Simulation summary

compound & symmetry & functional & result \\
\hline
ordered TiMnFeGe$_{0.5}$Si$_{0.5}$ & P$\bar{4}$m2 & DFT (r2SCAN) & nearest neighbours (Mn–Si) 2.56 Å; nearest neighbours (Ti–Fe) 2.56 Å; nearest neighbours (Ti–Mn) 2.56 Å; nearest neighbours (Fe–Ge) 2.61 Å \\
La$_5$S$_7$ & C2/m & r2SCAN+rVV10 & nearest neighbours (La–S) 2.81 Å \\
K2Sn2Ge2O7 & P-3m1 & DFT (r2SCAN) & nearest neighbours (Ge–O) 1.75 Å; nearest neighbours (Sn–O) 2.09 Å; nearest neighbours (K–O) 2.85 Å \\
Rb$_4$U$_3$NbO$_{12}$ & Im$\bar{3}$m & r2SCAN+U & nearest neighbours (Nb–O) 2.04 Å; nearest neighbours (U–O) 2.13 Å; nearest neighbours (Rb–O) 3.01 Å \\
BaCa$_2$Cu & P4/mmm & DFT (r2SCAN) & nearest neighbours (Ca–Cu) 3.13 Å; nearest neighbours (Ba–Ba) 3.72 Å \\
K4CeAc3S8 & R-3m & r2SCAN+rVV10 & nearest neighbours (Ce–S) 2.91 Å; nearest neighbours (Ac–S) 2.99 Å; nearest neighbours (K–S) 3.24 Å \\
La2AgAl3 & Fmmm & DFT (r2SCAN) & nearest neighbours (Al–Al) 2.62 Å; nearest neighbours (Ag–Al) 2.70 Å; nearest neighbours (La–Ag) 3.33 Å \\
KCo$_5$S$_8$ & C2/m & DFT (r2SCAN) & nearest neighbours (Co–S) 2.19 Å; nearest neighbours (K–S) 3.18 Å \\
Na$_3$Mn$_2$PuS$_6$ & C2/m & DFT (r2SCAN) & nearest neighbours (Mn–S) 2.48 Å; nearest neighbours (Pu–S) 2.66 Å; nearest neighbours (Na–S) 2.76 Å \\
C$_{26}$H$_{24}$Br$_2$CuN$_4$O$_8$ & P$\bar{1}$ & r2SCAN+rVV10 & nearest neighbours (C–Br) 1.90 Å; nearest neighbours (N–Cu) 1.98 Å \\
Ba2HOAt & C2/m & r2SCAN+rVV10 & nearest neighbours (Ba–O) 2.52 Å; nearest neighbours (Ba–H) 2.57 Å; nearest neighbours (Ba–At) 3.74 Å \\
PbAl$_2$Se$_2$S$_2$ & Cccm & r2SCAN+rVV10 & nearest neighbours (Al–S) 2.24 Å; nearest neighbours (Al–Se) 2.40 Å; nearest neighbours (Pb–Se) 3.16 Å \\